Calculated properties

## vacuum-separated Hf0.5Zr0.5O2 (001) slab containing 7 cation planes and constructed from the non-centrosymmetric orthorhombic structure (space group Pca2_1), polar c axis, alternating Hf/Zr layers, bare surfaces named for the polarization before relaxation
r2SCAN+rVV10 results
remark: not checked against measurements; the film left that phase as it relaxed, and what it became depends on the search
average Bader charge on the cations of cation plane 1, counting from the surface with positive polarization charge: 2.59 e
average Bader charge on the cations of cation plane 2, counting from the surface with positive polarization charge: 2.65 e
average Bader charge on the cations of cation plane 3, counting from the surface with positive polarization charge: 2.65 e
average Bader charge on the cations of cation plane 4, counting from the surface with positive polarization charge: 2.66 e
average Bader charge on the cations of cation plane 5, counting from the surface with positive polarization charge: 2.66 e
average Bader charge on the cations of cation plane 6, counting from the surface with positive polarization charge: 2.66 e

## gallium zinc oxide (amorphous, 5 Ga per 1 Zn), O atom (bonded to 3 Ga; 2.81 Å from the defect) at interstitial H (charge -1; as H on metal; nearest metals Ga at 1.5 Å, Ga at 1.8 Å, Ga at 3.0 Å, Ga at 3.1 Å and Ga at 3.2 Å)
r²SCAN results
remark: such values missed their lab check; a learned potential made the glass; usually not the lowest form at this charge
¹⁷O C_Q: 4.66 MHz
EFG asymmetry parameter η: 0.85

## dissociation of adsorbed CH2CCHCH into adsorbed CH2CCHC and an adsorbed H atom on Si-terminated PtSi(011) (axes b < a < c)
rev-vdW-DF2 results
remark: this method missed its lab check
E_TS − E_IS, with the adsorbed reactant as initial state: 2.30 eV

## gas-phase reaction Ti(vinyl)(NMe2)3 → TiH(NMe2)3 + C2H2
CCSD(T)//PBE0-D3(BJ) results
remark: not checked against measurements
298 K reaction enthalpy: 177.8 kJ/mol

## cubic (B1) Al0.67Sc0.33N with 18.8% Zn on the cation sublattice and 6.25% compensating vacancies on the N sublattice, fully relaxed, single Al23Sc16Zn9N45 SQS
r²SCAN results
remark: the same calculation in r2SCAN+rVV10 missed its lab check
total energy relative to the wurtzite structure: 91.4 meV per formula unit

## (001)-(2×1) surface of Si0.75Ge0.25 strained to silicon (−1.0%), hydrogen-terminated away from the reaction site, reaction SiHCl3(g) → SiHCl2* + Cl* (dissociative adsorption) at the two atoms of one dimer (bare Si and bare Si), cell cross-section 2.36 nm² parallel to the surface
HSE06-D3(BJ)//r2SCAN+rVV10 results
remark: r2SCAN+rVV10 missed its lab check on barriers; one random arrangement of the alloy
ΔE‡ (from the adsorbed state): 0.15 eV
ΔE‡ measured from the infinitely separated reactants: -0.35 eV
backward reaction barrier: 2.27 eV
maximum uphill energy along the reaction pathway, from any state to any later one: 0.15 eV

## gaseous GeO2⁻, doublet, anion of: germanium dioxide
ωB97X-D3(BJ) results
germanium–oxygen distance (centre to ligand): 1.686 Å
θ_O-Ge-O: 132 deg

## surface Si vacancy on Si-terminated TiSi2(111) (C54 structure), ideal cut, with a the shortest axis and c the longest
RPBE results
remark: the same calculation in r2SCAN missed its lab check on pure metals' adatoms; another, rearranged cut of this plane is lower; the path runs obliquely to this direction
barrier height for migration along the [-110] direction: 1.18 eV
effective diffusion barrier along [-110], formation energy plus migration barrier, stoichiometric crystal at 300 °C: 1.67 eV
migration barrier across [-110]: 1.18 eV
Q_⊥ (E_f + E_m) for diffusion perpendicular to [-110], stoichiometric crystal at 300 °C: 1.67 eV